1. tin-doped Hf0.5Zr0.5O2 in the polar Pca2_1 phase, Sn on 6.25% of cation sites, (111) thin film, in-plane biaxial strain 0%, one Hf15Zr15Sn2O64 quasirandom supercell, homogeneous ferroelectric switching along the polar/spacer layer-exchange path: r2SCAN+rVV10 average relative displacement of anions and cations on polarization reversal 0.560 Å, anion effective charge Z_eff averaged over its displacement -1.94 e
2. polar o-HfO2 co-doped on the cation sublattice with Y (6.25%) and Ta (6.25%), (001) film, -2% biaxial strain, Hf28Y2Ta2O64 SQS cell, homogeneous polarization switching via Pbcm with O crossing the cation planes: r2SCAN+rVV10 average relative displacement of anions and cations on polarization reversal 0.685 Å, anion effective charge Z_eff averaged over its displacement -1.98 e